Ti$_{2}$TlC in P6$_{3}$/mmc by r²SCAN => heat of formation -0.68 eV per atom
Sr$_{2}$(BN$_{2}$)(N$_{3}$) in R-3m by PBEsol => heat of formation -0.75 eV per atom
NaHgBi$_{2}$ in P4/mmm by r2SCAN+rVV10 => heat of formation -0.13 eV per atom
KNaRhH$_{5}$ in Pmm2 by r²SCAN => heat of formation -0.34 eV per atom
sodium manganese trifluoride in R3c by r2SCAN+U => heat of formation -2.97 eV per atom
ordered GaSe$_{0.5}$S$_{0.5}$ in P6$_{3}$mc by rev-vdW-DF2 => heat of formation -0.61 eV per atom
lead carbonate in R3m by r²SCAN => heat of formation -1.48 eV per atom [experimental value: PbCO3 (cerussite, Pnma): formation enthalpy -700 kJ/mol (298 K)]
PbSb$_{2}$O$_{4}$ in C2/m by r2SCAN+rVV10 => heat of formation -1.41 eV per atom
LiMgI in Cmcm by r2SCAN+rVV10 => heat of formation -0.74 eV per atom
LiLaS$_{2}$ in Fd-3m by r²SCAN => heat of formation -2.06 eV per atom
spinel cadmium indium selenide in Fd-3m by r²SCAN => heat of formation -0.72 eV per atom
Sm3NbO7 in C2221 by r²SCAN => heat of formation -3.58 eV per atom
Sb$_{2}$Te$_{2}$Se in R3m by HSE06+D3 => heat of formation -0.16 eV per atom
PtCu4Al2 in C2/m by r²SCAN => heat of formation -0.41 eV per atom
ZnIn$_{2}$SeS$_{3}$ in P2$_{1}$/m by r²SCAN => heat of formation -0.80 eV per atom
SbIF2 in Amm2 by rev-vdW-DF2 => heat of formation -1.59 eV per atom